Calculated properties

elementary step cyclo-C6* → open-chain C6* over Mo(321), chain-C6: a chain of bare carbon atoms, ring-C6: a ring of bare carbon atoms by r²SCAN+rVV10//rev-vdW-DF2 (remark: the same calculation in rev-vdW-DF2 missed its lab check) → activation barrier from the adsorbed reactant 0.48 eV
interstitial H near the Si(001)/Si4O5N2 interface, bonded to 2 Si (charge +1) or 1 Si (charge -1), 5.5 Å into Si from interface 1 by r²SCAN (remark: one site in one model; a metastable level in HSE06; its depth differs with its charge; the same calculation in HSE06 missed its lab check) → transition level above valence band of Si (0/-1) 0.61 eV
isolated slab with 8 metal-atom layers built from bulk P21/c HfO2 in the (-101) orientation, 5 H2O(ads) per side per cell, cell area 35 Å² by r²SCAN+rVV10 (remark: not checked against measurements; some molecules are loosely bound and turn easily; sensitive to the arrangement of H) → mean bond length in cation layer 7 (counted from the face with the higher vacuum level) 2.127 Å, mean bond length in cation layer 8 (counted from the face with the higher vacuum level) 2.130 Å
amorphous SiO2 with 4.1 OH/nm², reaction O-H* + ZrCl4 → O-ZrCl3* + HCl, slab cell with a surface area of 1.45 nm² by r²SCAN+rVV10 (remark: this method missed its lab check on barriers; one patch of a glass that a learned potential made; the slab has a lower form) → activation barrier (from the adsorbed state) 0.61 eV, transition-state energy (relative to the separated reactants) -0.69 eV
bare, unpassivated (0001) surface of the α polymorph of Al2O3, surface Al atom (bonded to 3 O, and to N of the adsorbate; 0.4 Å above the adsorbate-free surface's top heavy atom; one of 2 alike) beside the adsorbed product of the step Hf(NEtMe)4 → Hf(NEtMe)3* + NEtMe*, adsorbate coverage of 0.73 per nm² by PBEsol ΔSCF on r²SCAN+rVV10 geometries (remark: its lab check passed, but had no case like this; its calibration, in a metal, may not carry over; the product may have lower forms) → core-level Al 2p3/2 binding energy (from the vacuum level of the adsorbate-free surface, calibrated to one measured line) 78.01 eV
gaseous PtBr2(CO)2, name: dibromodicarbonylplatinum by r²SCAN-D4//ωB97X-D3(BJ) (remark: not checked against measurements) → vertical ionization energy 9.34 eV, adiabatic ionization energy 9.16 eV, vertical electron affinity 1.26 eV, adiabatic electron affinity 2.06 eV, anion vertical detachment energy 2.97 eV
an isolated pair of neutral Co and Ni atoms, lowest electronic state found, relative to the separate atoms by scalar-relativistic CCSD(T) (remark: not checked against measurements) → interaction energy (0.25 Å apart) 8060.3 eV, interaction energy (0.3 Å apart) 5211.2 eV, interaction energy (0.35 Å apart) 3555.7 eV, interaction energy (0.4 Å apart) 2476.1 eV, interaction energy (0.45 Å apart) 1691.3 eV, interaction energy (0.5 Å apart) 1176.7 eV
a-InGaZnO (In:Ga:Zn = 1:2:1), O vacancy (charge +1; the missing O was bonded to 2 Ga and 1 Zn; nearest metals Zn at 1.8 Å, Ga at 1.8 Å, Ga at 2.9 Å, Ga at 3.2 Å and Ga at 3.2 Å) by HSE06 on r²SCAN geometries (remark: not checked against measurements; a learned potential made the glass; this form is never the stable one in HSE06) → standard deviation of the whole ESR pattern from In, Ga and H hyperfine splittings 90.4 mT, standard deviation of the whole ESR pattern from In, Ga and H hyperfine splittings (without the nucleus that adds most) 6.9 mT, participation ratio of the spin (as a share of a cell of about 170 atoms) 0.029
the reaction CH3CHCH2* → CH2CHCH2* + H* on Ru(0001) by r²SCAN+rVV10//rev-vdW-DF2 (remark: not checked against measurements) → reaction energy (each species adsorbed separately) -0.47 eV
amorphous Ta2O5 with 4.7 OH per nm², reaction O-[C4H12NSi]* + MoO2Cl2 → O-MoOCl2(O[C4H12NSi])* at a full inhibitor layer of bis(dimethylamino)dimethylsilane (bound by SiMe2(NMe2)2 + H* → SiC4H12N* + C2H7N; 3.1 per nm²), 1.27 nm² cell by optB88-vdW//r²SCAN+rVV10 (remark: not checked against measurements; one patch of a glass that a learned potential made; the slab has a lower form) → transition-state energy (relative to the separated reactants) 1.30 eV, activation barrier (from the adsorbed state) 2.23 eV, reaction energy (from the separated reactants to the adsorbed products) -0.11 eV
Zn-Mo co-doped wurtzite GaN with 12.5% Zn and 4.17% Mo on the cation sites, fully relaxed, single Ga40Zn6Mo2N48 SQS by LDA (remark: not checked against measurements; the gap is narrow, which makes responses unsure) → static permittivity perpendicular to c (at fixed strain) 11.68, static permittivity along c (at fixed strain) 13.76
gaseous hfac⁺, rearranged, cation of: the neutral radical of the hexafluoroacetylacetonato ligand by ωB97M-V//ωB97X-D3(BJ) (remark: the ion is at best metastable) → ground-state spin multiplicity 1
gaseous AlMe2(OSiMe3), name: dimethyl(trimethylsiloxo)aluminium by ωB97M-V//ωB97X-D3(BJ) (remark: the ion is at best metastable) → root-mean-square radius of the extra electron's orbital in the relaxed anion 2.5 Å
beta-Si3N4, Pt_Si center, at the chemical-potential limit giving the lowest formation energy, Δμ(Pt) = -0.35 eV, Δμ(Si) = -1.6 eV (elemental references) by r²SCAN with HSE06 band edges (remark: not checked against measurements) → formation energy with Fermi level at valence band top (charge +2) 6.34 eV, formation energy with Fermi level at valence band top (charge +1) 6.55 eV, formation energy with Fermi level at valence band top (charge 0) 7.72 eV, formation energy with Fermi level at valence band top (charge -1) 10.00 eV, formation energy with Fermi level at valence band top (charge -2) 13.40 eV, formation energy with Fermi level in mid gap 7.12 eV
N2H4 on the bare (001) surface of TiSi2 in the C54 structure, adsorbed as the whole molecule, 0.64 per square nanometre by r²SCAN+rVV10 (remark: the thin slab distorts; the surface is metastable, as it has a lower form) → shortest bond from adsorbate N to surface Ti 2.22 Å, largest change in N-N bond length on adsorption 0.035 Å, largest change in N-H bond length on adsorption 0.010 Å
the product complex of the gas-phase ligand exchange ZnCl2 + AlH3 → ZnHCl + AlH2Cl, singlet by ωB97X-D3(BJ) → Cl-Al Mayer bond order (additional bond between the two reactants) 0.73, total Hirshfeld charge on the first reactant's atoms 0.04 e